Calculated properties

Calculations on the (130) surface of Ca3As4 in Fdd2 (ending in half a plane of As over 2 Ca (out of 3 Ca) and 2 As, from the bulk band edges) with r2SCAN+rVV10 yield an electron affinity (EA) of 3.4 eV.